Simulation summary

formula  case  theory  remark  result
reaction Ru(C6H6)(chd)* → Ru(cyclo[CCHCHCHCHCH])(chd)* + H* on Ru(10-15) precovered with 5.9 O per nm²  1.69 nm² cell, chd: 1,3-cyclohexadiene  r²SCAN+rVV10//rev-vdW-DF2  the same calculation in rev-vdW-DF2 missed its lab check on clean surfaces' barriers; the layer rearranges into a higher form than its reference, and a lower one may exist; the search may have missed a lower arrangement of the layer  transition-state energy relative to the gas-phase reactant -3.09 eV; transition-state energy relative to that on the clean surface, both referenced to the gas phase 1.35 eV
reaction Ir(cod)(Cp)* → Ir(cyclo[CCH2CH2CHCHCH2CH2CH])(Cp)* + H* on Ir(211) precovered with 5.5 H per nm²  1.82 nm² cell, cod: 1,5-cyclooctadiene  RPBE//rev-vdW-DF2  the barrier may be far too high, as the path may not begin at the reactant's lowest pose  transition-state energy relative to the gas-phase reactant 1.06 eV; transition-state energy relative to that on the clean surface, both referenced to the gas phase 1.20 eV
reaction Mo((CH3)3CN)2Cl2* → Mo((CH3)3CN)Cl2* + (CH3)3CN* on Mo(110) precovered with 3.4 C2H5 per nm²  surface cell area 1.75 nm²  r²SCAN+rVV10//rev-vdW-DF2  the same calculation in rev-vdW-DF2 missed its lab check on clean surfaces' barriers  transition-state energy relative to the gas-phase reactant -3.86 eV; transition-state energy relative to that on the clean surface, both referenced to the gas phase 1.80 eV
O2* → 2 O* on Cp-precovered Rh(211) (1.7 Cp/nm²)  surface cell area 1.78 nm²  r²SCAN+rVV10//rev-vdW-DF2  the same calculation in rev-vdW-DF2 missed its lab check on clean surfaces' barriers; the search may have missed a lower arrangement of the layer; any barrier to entering the layer is left out; the slab's lower magnetic state isn't used  transition-state energy relative to the gas-phase reactant -2.03 eV